We ran DFT (LDA) on rhombohedral NbTi3C4 in R-3m, #166 (biaxially strained by +2% in the (0001) plane) and found that its mean density of states in a window of roughly ±0.2 eV centred on EF is 0.246 states/eV per atom, its strain energy per atom is 14.35 meV atom⁻¹ and its mean in-plane stress σ∥ (positive = tensile) is 11.36 GPa. We ran GFN1-xTB (tight binding) on monoclinic SnSi3C2Ge2 in Cm, #8 (biaxially strained by +1% in the (010) plane) and found that its mean density of states in a window of roughly ±0.2 eV centred on EF is 0.262 states/eV per atom, its strain energy per atom is 2.460 meV atom⁻¹ and its mean in-plane stress σ∥ (positive = tensile) is 1.902 GPa. When PtNi3Si4 in Pm (+0.5% biaxial strain in the (001) plane) is calculated with DFT (LDA), the mean density of states in a window of roughly ±0.2 eV centred on EF is 0.282 states/eV per atom. When rhombohedral Ru4Co3 in R3, #146 (under 10 GPa pressure) is calculated with DFT-PBEsol, the mean density of states in a window of roughly ±0.2 eV centred on EF is 1.331 states/eV per atom. We ran PW91 on SnVGe2 in P-4m2 (on the lattice of SnSiGe2) and found that its mean density of states in a window of roughly ±0.2 eV centred on EF is 0.705 states/eV per atom, its avg. Fermi velocity vF is 2.335 10⁵ m/s, its spin polarization near the Fermi level is 80.62 % and its maximum site-projected spin moment is 1.335 μB. When hexagonal InTaSe4 in P-6m2, #187 (under 2 GPa pressure) is calculated with r²SCAN+D3(BJ), the mean density of states in a window of roughly ±0.2 eV centred on EF is 0.760 states/eV per atom. We ran DFT-r2SCAN on trigonal Zr2SeTe3 in P3m1, #156 (remark: doubtful) and found that its mean density of states in a window of roughly ±0.2 eV centred on EF is 0.199 states/eV per atom. We ran r²SCAN+rVV10 on cubic CoTiF6 in Fm-3m, #225 (lattice parameters set to CoZrF6 values) (remark: doubtful: the run may have ended in a false, metastable or unconverged electronic or spin state) and found that its mean density of states in a window of roughly ±0.2 eV centred on EF is 0.946 states/eV per atom. We ran vdW-DF-C09 on cubic NiCoAl in F-43m, #216 and found that its mean density of states in a window of roughly ±0.2 eV centred on EF is 1.568 states/eV per atom, its avg. Fermi velocity vF is 1.624 10⁵ m/s, its spin polarization near the Fermi level is -65.77 % and its maximum site-projected spin moment is 0.664 μB. We ran DFT-PBEsol on trigonal BaSnS3 in P3m1, #156 (remark: doubtful) and found that its mean density of states in a window of roughly ±0.2 eV centred on EF is 0.269 states/eV per atom. We ran DFT-PBE on trigonal CdCu3S2Se2 in P3m1, #156 and found that its mean density of states in a window of roughly ±0.2 eV centred on EF is 0.751 states/eV per atom. We ran DFT-PBE on ScNbNi2 in Pm (-3% uniaxial strain along [001]) and found that its mean density of states in a window of roughly ±0.2 eV centred on EF is 0.838 states/eV per atom, its avg. Fermi velocity vF is 1.978 10⁵ m/s, its strain energy per atom is 2.863 meV atom⁻¹ and its uniaxial stress σ (positive in tension) is -1.737 GPa. We ran DFT-PBE on TaSiC2 in P63mc and found that its mean density of states in a window of roughly ±0.2 eV centred on EF is 0.345 states/eV per atom. When rhombohedral MoRh in R-3m, #166 is calculated with WC, the mean density of states in a window of roughly ±0.2 eV centred on EF is 0.893 states/eV per atom and the avg. Fermi velocity vF is 6.065 10⁵ m/s. When a sheet of Ga2SeTe2 is calculated with BLYP, the mean density of states in a window of roughly ±0.2 eV centred on EF is 0.395 states/eV per atom. We ran DFT-PBEsol on a free-standing 2D crystal of MoReS4 (both in-plane lattice constants changed by +3%) and found that its mean density of states in a window of roughly ±0.2 eV centred on EF is 0.690 states/eV per atom, its strain energy per atom is 19.18 meV atom⁻¹ and its mean in-plane stress (σxx + σyy)/2 (negative in compression) is 3.260 N/m. We ran DFT-r2SCAN on tetragonal CoCu2Al in P4mm, #99 and found that its mean density of states in a window of roughly ±0.2 eV centred on EF is 0.485 states/eV per atom, its avg. Fermi velocity vF is 4.513 10⁵ m/s, its spin polarization near the Fermi level is -25.13 % and its maximum site-projected spin moment is 0.971 μB. We ran DFT-PBEsol on tetragonal VCoB2 in I-4m2, #119 (under 2.5 GPa pressure) and found that its mean density of states in a window of roughly ±0.2 eV centred on EF is 0.493 states/eV per atom. We ran RPBE on orthorhombic CuSn4 in Ccce, #68 (biaxially strained by +2% in the (001) plane) (remark: doubtful) and found that its mean density of states in a window of roughly ±0.2 eV centred on EF is 0.451 states/eV per atom. When tetragonal Sr2ZrRuO6 in I4/m, #87 (biaxially strained by -2.4% in the (100) plane) is calculated with DFT-PBE, the mean density of states in a window of roughly ±0.2 eV centred on EF is 0.262 states/eV per atom, the spin polarization near the Fermi level is -98.01 %, the maximum site-projected spin moment is 1.060 μB, the strain energy per atom is 15.24 meV atom⁻¹ and the mean in-plane stress σ∥ (positive = tensile) is -7.869 GPa. We ran DFT (LDA) on tetragonal Cd4S2SeTe in P4mm, #99 and found that its mean density of states in a window of roughly ±0.2 eV centred on EF is 0.161 states/eV per atom. When a sheet of Ge2P2Te (+1.2% biaxial strain in its plane) is calculated with PW91 (remark: doubtful), the mean density of states in a window of roughly ±0.2 eV centred on EF is 0.400 states/eV per atom. We ran DFT-r2SCAN on Ni3Ag3Sn2 in Pmm2 and found that its mean density of states in a window of roughly ±0.2 eV centred on EF is 0.555 states/eV per atom. We ran DFT-PBE on rhombohedral CoMn in R-3m, #166 (remark: doubtful) and found that its mean density of states in a window of roughly ±0.2 eV centred on EF is 1.651 states/eV per atom, its avg. Fermi velocity vF is 3.230 10⁵ m/s and its maximum site-projected spin moment is 0.000 μB.